tetragonal TaRh in #129, O_i (q = 0) center, supercell size: 32 atoms by HSE06 hybrid DFT => density of states within about 0.4 eV of the Fermi energy 0.595 states/eV per atom
trigonal CsLiZrF6 in #149 by DFT (PBEsol) => computed widest DOS gap near the Fermi level EF 6.962 eV, computed gap between the highest occupied and lowest unoccupied levels 6.962 eV
FeRhPd in P4/nmm, (100) surface, 5.4 Å film by DFT-LDA => net spin moment 1.28 μB per atom
PdIn2 in Fddd, (100) surface, 8.2 Å film by DFT (PBEsol) => density of states within about 0.2 eV of the Fermi energy 0.410 states/eV per atom
trigonal Ga3Al2BAs6 in #156, F_i (q = 0) center, 48-site supercell, all Δμ = 0 relative to the elemental phases by DFT (PBEsol) => defect formation energy -3.08 eV
trigonal IrCo10Ni3 in #156 by SevenNet-0 (machine-learned potential) => bulk modulus K 166 GPa
Nb6Zn7 in R-3m, Zr substituting for Nb (15-fold site), 1 in 24 by r2SCAN meta-GGA => density of states within about 0.4 eV of the Fermi energy 0.607 states/eV per atom
tetragonal RhAu8 in #139 by N12 => density of states within about 0.2 eV of the Fermi energy 0.494 states/eV per atom
LiAlSi2O6 in C222 by DD-RSH-CAM => computed widest DOS gap near the Fermi level EF 9.863 eV, computed gap between the highest occupied and lowest unoccupied levels 9.863 eV
cubic ThPt4Ge12 in #204 by OFR2 => density of states within about 0.4 eV of the Fermi energy 0.455 states/eV per atom
monoclinic Sr2Sb2O2S3 in #12, Sb_i (q = 0) center, supercell size: 27 atoms by r²SCAN+rVV10 => total spin moment ms of the cell 1 Bohr magnetons, highest spin moment of any atom 0.145 Bohr magnetons
Ruddlesden-Popper strontium orthotitanate(100) in #139, 5.8 Å thick film by DFT (PBEsol) => ionisation energy 3.90 eV
MgLa3Al, thin (001)-oriented layer, ~11 Å slab cut parallel to {110} of the tetragonal parent structure, with Sm occupying the outermost La sites by DFT (PBEsol) => net spin moment 1.31 μB per atom
V8Ga2C3N3 in P-3m1 by HSE06 hybrid DFT => density of states within about 0.4 eV of the Fermi energy 0.407 states/eV per atom, polycrystalline shear modulus in the Voigt-Reuss-Hill approximation 138.9 GPa, polycrystalline Young's modulus (Hill) 347.8 GPa, elastic stiffness coefficient c11 395.5 GPa, elastic stiffness coefficient c12 132.3 GPa, elastic stiffness coefficient c13 160.0 GPa
FeCo3Al2 in P4/mmm, neutral Co vacancy (14-fold site), 24-atom cell, from the pure elements by r²SCAN+rVV10 (remark: doubtful) => defect formation energy 1.79 eV
TiAl3-type Pd3In in I4/mmm, Ca substituting for Pd (site 2 of 2), 1 in 24 by DFT-LDA => density of states within about 0.4 eV of the Fermi energy 0.459 states/eV per atom
cubic uranium dioxide in #225, Cu_i (q = 0) center, supercell size: 24 atoms by r2SCAN meta-GGA (remark: doubtful) => density of states within about 0.4 eV of the Fermi energy 1.383 states/eV per atom, degree of spin polarisation around EF 97.18 %
tetragonal SrLa2S2F4(100) in #139, 4.0 Å thick film by SevenNet-l3i5 (machine-learned potential) => surface energy per unit area 0.50 J/m^2
rhombohedral FrICl2 in #166 by DFT (PBEsol) => min. optical phonon freq. at Γ (imag. as negative) 39.68 cm^-1
trirutile Ta2VO6, Mo_V center, 1 out of 4 by DFT (PBEsol) (remark: not the ground state; doubtful: the moment doesn't fit the electron count, so bands are partly filled on this k-mesh) => total spin moment ms of the cell 6.333 Bohr magnetons, highest spin moment of any atom 1.906 Bohr magnetons
rhombohedral scandium(III) selenide in #148, V_Sc (q = 0) center (site 2 of 3), Sc-rich limit, 40-atom supercell by HSE06 hybrid DFT (remark: doubtful: it includes the strain energy of another functional's geometry) => defect formation energy 8.85 eV
SrSn2Te3 in C2/m, Sb substituting for Te (site 1 of 2), 1 in 15 by optB88-vdW (remark: doubtful: the cells may differ in a second way, such as a distortion that only some of them made, so their differences needn't come from the stated change) => substitutional energy 1.27 eV
tetragonal Cu5Al4 in #139, Ni_Cu center (next to 4 Al and 8 Cu), 1 out of 15 by r2SCAN meta-GGA => density of states within about 0.4 eV of the Fermi energy 0.252 states/eV per atom
orthorhombic WMo3S2Te6 in #44, Br_Te center (next to 3 Mo), 1 out of 12 by vdW-DF-C09 => computed widest DOS gap near the Fermi level EF 0.340 eV, computed gap between the highest occupied and lowest unoccupied levels 0.000 eV